1. Y2Ni6AlTl3 (C2/m, no. 12), +3% biaxial strain in the (100) plane: r2SCAN longest Tl–X distance (X = first-shell neighbor) 2.957 Å, strain along the (100) plane normal -3.641 %
2. TlC4O2F2 (P-1, no. 2), +0.75% uniaxial strain along [010]: r2SCAN longest Tl–X distance (X = first-shell neighbor) 3.290 Å, average lateral strain -0.221 %
3. Tl5Br4I (C2/m, no. 12), +1.5% biaxial strain in the (001) plane: r2SCAN longest Tl–X distance (X = first-shell neighbor) 3.521 Å, strain along the (001) plane normal -1.901 %